Simulation summary

SevenNet-0 (machine-learned potential) gives a neutral Sc vacancy (site 1 of 2) in YSc2In3N6 (Cm) (24-atom cell, from the pure elements) a formation energy of 6.95 eV.